Simulation summary

formula; symmetry; theory; lowest optical phonon at the zone centre (negative if imaginary) [cm⁻¹]
Ru2CaO6; P-31m, #162; PBEsol; 146.3
Y2BiSbO8; Cmmm; SevenNet-0 (machine-learned potential); 99.21
TiAlNb2C4; C2/m; PBEsol; 177.2
Al2GaRu3; Cmmm, #65; SevenNet-0 (machine-learned potential); 68.77